Calculated properties

r2SCAN+rVV10, from the optical spectrum run on GaAgCl5 (No. 5) finished: plasma energy of the free electrons = 2.11 eV
r2SCAN, from the optical spectrum run on Al4AuRh (No. 141) finished: plasma energy of the free electrons = 7.21 eV